DFT results

crystal & space group & system & functional & remark & result \\
\hline
MnSe & R-3m & Cl substituting for Se, 1 in 14 & GGA-PBEsol & doubtful & total spin moment m$_s$ of the cell 0.003 Bohr magnetons; largest on-site spin moment 4.051 Bohr magnetons \\
WMoO4 & P-6m2 & neutral Mo interstitial, 24-atom cell & LDA & doubtful & total spin moment m$_s$ of the cell 0.001 Bohr magnetons \\
Bi2SbTe3 & P3m1 & neutral Bi vacancy (site 3 of 4), 36-atom cell & PBE+D3(BJ) & - & total spin moment m$_s$ of the cell 0.999 Bohr magnetons; largest on-site spin moment 0.090 Bohr magnetons \\
SnGe2SiO8 & C2 & Sb substituting for Ge, 1 in 4 & GGA-PBE & - & total spin moment m$_s$ of the cell 1 Bohr magnetons; largest on-site spin moment 0.448 Bohr magnetons \\